When CsAgAsCl6 (space group C2) is calculated with r²SCAN, the lowest ω_opt(Γ) (< 0 if imaginary) is 23.62 cm^-1.